Simulation summary

rev-vdW-DF2 predicts that Cl atom on Al-terminated θ-CuAl2 (001) in the presence of 5.5 adsorbed Cu per nm² (simulation cell of 1.46 nm² in the surface plane) (remark: this method missed its lab check on clean surfaces; the layer has a lower arrangement that the search missed) has a binding energy to the surface (negative if bound) of -3.98 eV and a ΔE_ads relative to the clean surface (positive = weaker adsorption) of -0.08 eV.
GGA-PBEsol predicts that Zn(Si) in beta-Si3N4 (uncharged, 2 unpaired e⁻) (remark: its small supercell probably lowers the symmetry) has a distance between Zn and its 2 nearest N neighbours of 1.89 Å and a zinc–nitrogen separation for the 3rd to 4th closest neighbouring nitrogen atoms of 1.93 Å.